Calculated properties

SiO2/GaN system (polar GaN orientations), Ga atom (bonded to 3 N at 1.85 to 1.87 Å; 0.0 Å from the defect's centre; 1.1 Å into the GaN from the interface at the Ga face (0001) of GaN) at a Ga dangling bond (backed by three N) (charge +1; 1.1 Å into the GaN from the interface at the Ga face (0001) of GaN) in a stack by HSE06 hybrid DFT (remark: one small model of the interface) => ground-state IAO charge of Ga 0.98 e
amorphous In-Ga-Zn-O (In:Ga:Zn = 1:3:2), Ga atom (bonded to 4 O; 3.31 Å from the defect) at an O vacancy holding one H (charge +1; as H on metal; the missing O was bonded to 2 In, 1 Ga and 1 Zn; nearest metals In at 2.0 Å, Zn at 2.1 Å, In at 2.4 Å, Ga at 3.0 Å and Ga at 3.3 Å) by r2SCAN meta-GGA (remark: not checked against measurements; a learned potential made the glass; without the cell's charged background, about 0.2 eV higher per unit of positive charge; with the core hole its sign may differ) => Ga 1s binding energy shift without final-state effects, relative to the Ga average in the defect-free film 0.11 eV, initial-state gallium 1s core-electron binding energy minus that of the same atom without the defect 0.10 eV